{"compound": "TlCr2Te4", "space_group": "C2/m, no. 12", "method": "r2SCAN+rVV10", "calculated band gap [eV]": 0.00}